Within GGA-PBEsol, orthorhombic Ba$_{2}$In$_{2}$O$_{5}$ (ε_[010] = -1%, uniaxial) is found to have a strain energy per atom of 0.582 meV atom⁻¹ and an axial stress under uniaxial loading (tensile positive) of -0.959 GPa.
Within HSE06+D3, SeO$_{2}$ [P2$_{1}$2$_{1}$2$_{1}$, No. 19] (applied [100]–[001] shear of +3.6%) is found to have a calculated band gap E$_{g}$ of 4.7 eV.
Within rev-vdW-DF2, TiCo [Pm-3m] (+2% biaxial strain in the (110) plane) is found to have a calculated band gap E$_{g}$ of 0.0 eV. In experiments on unstrained TiCo (Pm-3m), the band gap is 0 eV (a metal, no gap).
Hf$_{2}$O$_{3}$ (hafnium oxide) [C2/m, No. 12] (ε_[010] = -0.75%, uniaxial) was studied in GGA-PBEsol, where its volume per atom equals 13 Å³/atom.
Within PET-OMAD-S (machine-learned potential), BAl$_{2}$N$_{2}$As [P3m1, No. 156] is found to have a formation energy per atom of -0.9 eV/atom.
Ca$_{2}$Nb$_{2}$SnGe (calcium niobium tin germanide) [Cmcm, No. 63] (ε_[010] = +0.5%, uniaxial) was studied in r²SCAN, where its volume per atom equals 24 Å³/atom.
Within HSE12s, Ba$_{2}$Mo$_{2}$PO$_{5}$ [P4/mmm, No. 123] is found to have a D(E) averaged from about 0.2 eV below to about 0.2 eV above E$_{F}$ of 0.203 states/eV per atom.
Within PBEsol+DMFT, ordered Ta$_{0.5}$Nb$_{0.5}$S$_{2}$ [P2/m, No. 10] is found to have a calculated band gap E$_{g}$ of 0.0 eV.
Within HSE, Cd$_{4}$Mg$_{4}$Se$_{7}$Te [Pmm2, No. 25] is found to have a calculated minimum direct energy gap of 2.172 eV.
Rb$_{3}$TaTe$_{4}$ (rubidium tantalum telluride) [I-43m, No. 217] was studied in AM05, where its volume per atom equals 43 Å³/atom.
Within rev-vdW-DF2, Ti$_{3}$TeSe [Cmcm, No. 63] (constrained to the V$_{3}$TeSe lattice) (remark: doubtful) is found to have a D(E) averaged from about 0.2 eV below to about 0.2 eV above E$_{F}$ of 0.649 states/eV per atom.
BaGe$_{7}$P$_{12}$ [R-3, No. 148] was studied in GGA-PBEsol, where its effective mass of electrons equals 0.62 m_0.
Within GGA-PBEsol, Sc$_{4}$GaSeS$_{2}$ [P2/m, No. 10] (remark: without LO-TO splitting) is found to have a highest-frequency Γ mode without LO–TO splitting of 319 cm⁻¹.
intermetallic BaAgGa$_{3}$ [I4mm, No. 107] was studied in AM05 (remark: doubtful: it includes the strain energy of another functional's geometry), where its formation energy per atom equals -0.4 eV/atom.
Within HSE, ZnAl$_{4}$As$_{4}$Te [R3m, No. 160] (constrained to the ZnAl$_{4}$As$_{4}$Se lattice) is found to have an average nearest-neighbour interatomic distance of 2.441 Å and an avg. NN distance at the Te site (4 neighbors) of 2.579 Å.
Within MACE-MPA-0 (machine-learned potential), intermetallic Ta$_{2}$FeZn [P4/mmm, No. 123] is found to have a bulk elastic modulus of 166 GPa.